Computed values

Compound	Space group	System	Method	Remark	net spin within the atom's Voronoi cell [electrons]
monoclinic HfO2	P21/c	Ba on Hf's site next to F on O's site, charge 0, spin 1/2, on the O site with 3 Hf at a mean 2.08 Å, about C1 symmetry, nucleus: Hf with 7 O at 1.98 to 2.36 Å, 2.27 Å from the atom with the most spin	DD-PBE0 on HSE06 geometries	this charge is never the stable one	-0.012